We ran r2SCAN+rVV10 on the reaction Al-O + H2S → Al-SH + H-O of one molecule with one Al-O bond in Al2O3 (amorphous) (in the product state for one representative 1.77 Å Al–O bond, attacked Al initially coordinated by 5 O, leaving O by 3 Al at 127° and 130° to that bond) (remark: a learned potential made the glass; other bonds change too; the molecule falls apart with no barrier; the attacked bond doesn't fully break) and found that its distance from the attacked Al to the leaving O is 2.00 Å, its distance from the attacked Al to the molecule's S is 2.39 Å, its distance from the molecule's S to the transferred H is 3.43 Å and its distance from the leaving O to the transferred H is 0.98 Å.